Compound & Symmetry & System & Theory & Remark & Result \\
\hline
TaN & P-62m, #189 & Fe in solid solution, rich limits from the elemental reference phases or the onset of spontaneous vacancy formation, neglecting secondary compound phases & PBEsol on r2SCAN geometries & not checked against measurements; may not be converged with the cell's size; this route is in doubt & Ta-rich equilibrium activation enthalpy of interstitial diffusion, with its most stable site as the zero of energy 4.94 eV; N-rich equilibrium activation enthalpy of interstitial diffusion, with its most stable site as the zero of energy 7.63 eV \\
WN & Pm-3m & dissolved Ta, rich limits set by the pure elements or spontaneous vacancies, ignoring other compounds & RPBE on r2SCAN geometries & not checked against measurements & W-rich equilibrium activation enthalpy of interstitial diffusion, with its most stable site as the zero of energy 7.92 eV; N-rich equilibrium activation enthalpy of interstitial diffusion, with its most stable site as the zero of energy 8.40 eV \\
V2N & P-31m, #162 & Mn in solid solution, rich limits from the elemental reference phases or the onset of spontaneous vacancy formation, neglecting secondary compound phases & optB86b-vdW on r2SCAN geometries & not checked against measurements; this route is in doubt & V-rich equilibrium activation enthalpy of interstitial diffusion, with its most stable site as the zero of energy 3.63 eV; N-rich equilibrium activation enthalpy of interstitial diffusion, with its most stable site as the zero of energy 5.27 eV \\
ZrC & Fm-3m, #225 & Sb in solid solution, rich limits from the elemental reference phases or the onset of spontaneous vacancy formation, neglecting secondary compound phases & r²SCAN & not checked against measurements & Zr-rich equilibrium activation enthalpy of interstitial diffusion, with its most stable site as the zero of energy 8.70 eV; C-rich equilibrium activation enthalpy of interstitial diffusion, with its most stable site as the zero of energy 8.24 eV \\
TiSi & Pnma, #62 & Mo in solid solution, rich limits from the elemental reference phases or the onset of spontaneous vacancy formation, neglecting secondary compound phases & PBEsol on r2SCAN geometries & not checked against measurements & Ti-rich equilibrium activation enthalpy of interstitial diffusion, with its most stable site as the zero of energy 5.05 eV; Si-rich equilibrium activation enthalpy of interstitial diffusion, with its most stable site as the zero of energy 6.76 eV \\
Ta2C & P-3m1, #164 & Pd in solid solution, rich limits from the elemental reference phases or the onset of spontaneous vacancy formation, neglecting secondary compound phases & PBEsol on r2SCAN geometries & not checked against measurements & Ta-rich equilibrium activation enthalpy of interstitial diffusion, with its most stable site as the zero of energy 6.60 eV; C-rich equilibrium activation enthalpy of interstitial diffusion, with its most stable site as the zero of energy 7.60 eV \\
TiN & Fm-3m, #225 & Cd in solid solution, rich limits from the elemental reference phases or the onset of spontaneous vacancy formation, neglecting secondary compound phases & RPBE on r2SCAN geometries & not checked against measurements & Ti-rich equilibrium activation enthalpy of interstitial diffusion, with its most stable site as the zero of energy 9.17 eV; N-rich equilibrium activation enthalpy of interstitial diffusion, with its most stable site as the zero of energy 10.94 eV \\